Compound	Space group	Case	Theory	Remark	Result
MgIn6Sn2 intermetallic	No. 164	(0001) facet, 9.9 Å thin film	HSE06	doubtful	density of states within about 0.2 eV of the Fermi level 0.543 states/eV per atom
Ir3Si	I4/mcm	(101) surface, 4.4 Å film	vdW-DF2	-	density of states within about 0.2 eV of the Fermi level 1.109 states/eV per atom
HfSnS2Te2	No. 10	2D sheet, 1L	r2SCAN+rVV10	-	density of states within about 0.2 eV of the Fermi level 0.132 states/eV per atom
scandium gallium germanide (Sc3Ga4Ge2)	No. 189	(10-10) facet, 11.9 Å thin film	LDA	-	density of states within about 0.2 eV of the Fermi level 0.569 states/eV per atom
tin ditelluride	No. 164	-	HSE06	-	density of states within about 0.2 eV of the Fermi level 0.454 states/eV per atom; mean Fermi velocity 9.699 10⁵ m/s
Sc5CuZn4 intermetallic	No. 123	-	r2SCAN	-	density of states within about 0.2 eV of the Fermi level 0.726 states/eV per atom
TiV5 intermetallic	No. 65	(100) facet, 8.6 Å thin film	r2SCAN+D3(BJ)-ATM	-	density of states within about 0.2 eV of the Fermi level 1.517 states/eV per atom
ZrTe2	C2/m	-	HISS	-	density of states within about 0.2 eV of the Fermi level 0.233 states/eV per atom
Sc4HfRu intermetallic	No. 123	(110) facet, 4.5 Å thin film	r2SCAN	-	density of states within about 0.2 eV of the Fermi level 1.283 states/eV per atom
Hf6NO(11-20)	No. 148	11.0 Å thin film	HSE06	-	density of states within about 0.2 eV of the Fermi level 0.494 states/eV per atom
MnAl2 intermetallic	No. 70	(010) facet, 5.9 Å thin film	LDA	-	density of states within about 0.2 eV of the Fermi level 0.746 states/eV per atom; spin polarisation near the Fermi level -56.87 %; largest spin moment on one atom 2.310 μB
Sc4ZrRh5 intermetallic	No. 123	(110) facet, 9.1 Å thin film	optB88-vdW	doubtful	density of states within about 0.2 eV of the Fermi level 0.642 states/eV per atom
NbRhPtCu	I-4m2	-	PBEsol	-	density of states within about 0.2 eV of the Fermi level 0.418 states/eV per atom; mean Fermi velocity 5.664 10⁵ m/s; shear modulus (Hill average) 100.2 GPa; Young's modulus (Hill average) 265.3 GPa; elastic constant C11 322.9 GPa; elastic constant C12 213.8 GPa
MgY2Sc	P4mm	(110) surface, 7.4 Å film	r2SCAN	-	density of states within about 0.2 eV of the Fermi level 1.944 states/eV per atom
manganese gallium boride (MnGaB)	No. 65	(110) facet, 5.5 Å thin film	HSEsol	doubtful: the cells may be in different spin or electronic states, so their differences needn't come from the stated change	density of states within about 0.2 eV of the Fermi level 0.114 states/eV per atom; spin polarisation near the Fermi level -19.83 %
tricopper germanide(10-10)	No. 194	13.6 Å thin film	r2SCAN+rVV10	-	density of states within about 0.2 eV of the Fermi level 0.327 states/eV per atom